DFT results

Compound  Space group  Method  Result
YB2C2  I4/mcm  DFT-r2SCAN  calculated density 4.37 g cm⁻³; crystal binding energy relative to isolated atoms 6.87 eV/atom; density of states at the Fermi level 0.152 per eV per atom
monoclinic In$_7$Se$_2$S$_7$  C2/m  r2SCAN+rVV10  calculated density 5.40 g cm⁻³; crystal binding energy relative to isolated atoms 3.52 eV/atom; density of states at the Fermi level 0.214 per eV per atom
monoclinic Nb$_4$Sr$_3$O$_8$Te  P2$_1$/m  DFT-PBEsol  calculated density 6.03 g cm⁻³; energy above the convex hull of competing phases 28 meV/atom
cubic ordered Mg$_{0.75}$Zn$_{0.25}$Po  P$\bar{4}$3m  r2SCAN+rVV10  calculated density 5.77 g cm⁻³; energy above the convex hull of competing phases 14 meV/atom; crystal binding energy relative to isolated atoms 2.72 eV/atom
Ni3Ge2  P-6m2  DFT-r2SCAN  calculated density 8.37 g cm⁻³; energy above the convex hull of competing phases 48 meV/atom; crystal binding energy relative to isolated atoms 4.57 eV/atom; density of states at the Fermi level 0.43 per eV per atom
tetragonal NbCrMnO$_6$  P4$_2$nm  r2SCAN+U  calculated density 5.29 g cm⁻³; energy above the convex hull of competing phases 10 meV/atom
monoclinic MoTaCuO$_6$  P2$_1$  DFT-r2SCAN  calculated density 6.80 g cm⁻³; energy above the convex hull of competing phases 72 meV/atom; crystal binding energy relative to isolated atoms 5.98 eV/atom
tetragonal Ir$_3$InS$_6$  I4$_1$/amd  r2SCAN+rVV10  calculated density 7.51 g cm⁻³; energy above the convex hull of competing phases 45 meV/atom; crystal binding energy relative to isolated atoms 4.90 eV/atom